Simulation summary

Within LDA on r²SCAN+rVV10 geometries, a freestanding (111)-oriented monoclinic ZrO2 (P21/c) thin film with a thickness of 6 cation layers (bare, doped with 1 Ge for Zr per 49 Å² cell, dopants in the second cation layer) (remark: not checked against measurements) is found to have a dopant solution energy (source: rutile GeO2, sink: monoclinic ZrO2) of 0.754 eV per Ge and a doping-induced change in the vacuum level difference (dopant-side surface minus opposite surface) of 0.12 eV.